Calculated properties

## L12 NiPt3 (Pm-3m)
r2SCAN meta-GGA results
remark: not the ground state
near-Fermi-level density of states (DOS, window half-width ≈ 0.2 eV): 1.353 states/eV per atom
electron spin polarization in an energy window around EF: -45.52 %
maximum site-projected spin moment: 1.065 Bohr magnetons

## Cu3Au-type PaIr₃
r2SCAN meta-GGA results
near-Fermi-level density of states (DOS, window half-width ≈ 0.2 eV): 0.444 states/eV per atom
mean Fermi speed: 6.599 10⁵ m/s

## BaSrRu2O6 (Amm2)
GGA-PBEsol results
near-Fermi-level density of states (DOS, window half-width ≈ 0.2 eV): 0.598 states/eV per atom

## KCdI3 (Pm-3m), at 8 GPa
WC results
near-Fermi-level density of states (DOS, window half-width ≈ 0.2 eV): 0.172 states/eV per atom

## orthorhombic PtPd₂Ni₃Si₃ (Amm2, no. 38), +0.8% biaxial strain parallel to (010)
GGA-PBE results
near-Fermi-level density of states (DOS, window half-width ≈ 0.2 eV): 0.257 states/eV per atom
ΔE vs. the undeformed cell: 1.043 meV/atom
mean in-plane normal stress in the tension-positive convention: 1.620 GPa

## hexagonal AuCd (P6₃/mmc, no. 194)
GGA-PBE results
near-Fermi-level density of states (DOS, window half-width ≈ 0.2 eV): 0.262 states/eV per atom
mean Fermi speed: 11.29 10⁵ m/s

## orthorhombic BiSbO₂Te₂ (Cmmm, no. 65), under 6 GPa pressure
DFT-LDA results
near-Fermi-level density of states (DOS, window half-width ≈ 0.2 eV): 0.329 states/eV per atom

## cubic Nb₃As (Pm3̄n, no. 223), shear strain of +2.25% between the [001] and [110] directions
GGA-PBEsol results
remark: doubtful
near-Fermi-level density of states (DOS, window half-width ≈ 0.2 eV): 0.457 states/eV per atom

## Pt3Ge (Fm-3m), at 15 GPa
r2SCAN meta-GGA results
near-Fermi-level density of states (DOS, window half-width ≈ 0.2 eV): 0.508 states/eV per atom
mean Fermi speed: 7.143 10⁵ m/s
elastic stiffness c11: 275.4 GPa
elastic stiffness c12: 305.0 GPa
elastic stiffness c44: 3.83 GPa

## rhombohedral TaZrC₂ (R3̄m, no. 166), using the TaNbC₂ cell parameters
r2SCAN meta-GGA results
near-Fermi-level density of states (DOS, window half-width ≈ 0.2 eV): 0.252 states/eV per atom
mean Fermi speed: 8.009 10⁵ m/s

## tetragonal HfTaC₂ (P4/mmm, no. 123)
r2SCAN meta-GGA results
near-Fermi-level density of states (DOS, window half-width ≈ 0.2 eV): 0.252 states/eV per atom

## orthorhombic K₂OsCl₄Br₂ (Imm2, no. 44), under 1.5 GPa pressure
GGA-PBEsol results
near-Fermi-level density of states (DOS, window half-width ≈ 0.2 eV): 0.495 states/eV per atom
electron spin polarization in an energy window around EF: -93.38 %
maximum site-projected spin moment: 1.390 Bohr magnetons

## cubic RhPtCuAl (F4̄3m, no. 216), under 3 GPa pressure
r2SCAN meta-GGA results
near-Fermi-level density of states (DOS, window half-width ≈ 0.2 eV): 0.582 states/eV per atom
mean Fermi speed: 4.544 10⁵ m/s

## orthorhombic MnFe₇ (Cmmm, no. 65), -0.5% biaxial strain parallel to (010)
GGA-PBEsol results
near-Fermi-level density of states (DOS, window half-width ≈ 0.2 eV): 1.023 states/eV per atom
electron spin polarization in an energy window around EF: 45.69 %
maximum site-projected spin moment: 2.132 Bohr magnetons
ΔE vs. the undeformed cell: 0.755 meV/atom
mean in-plane normal stress in the tension-positive convention: -2.186 GPa

## cubic TiAl₃
GGA-PBE results
near-Fermi-level density of states (DOS, window half-width ≈ 0.2 eV): 0.588 states/eV per atom
mean Fermi speed: 5.170 10⁵ m/s

## cubic CuPdNiZn (F4̄3m, no. 216)
PW91 results
remark: doubtful
near-Fermi-level density of states (DOS, window half-width ≈ 0.2 eV): 0.236 states/eV per atom